Calculated properties

Calculations on half-Heusler PdMnSb with r2SCAN with spin–orbit coupling yield a spin magnetisation of 0.81 T. Experiment gives it a saturation moment per atom of 1.32 μB (C1b). Calculations on Zn₁₂Cu₃Mn (space group P4/mmm, No. 123) with r2SCAN with spin–orbit coupling yield a spin magnetisation of 0.17 T. With r2SCAN with spin–orbit coupling, we obtain for NbMnFe4 (space group F-43m) a spin magnetisation of 1.77 T. With r2SCAN with spin–orbit coupling, we obtain for PdNi₄Nb (space group F4̄3m, No. 216) a spin magnetisation of 0.13 T.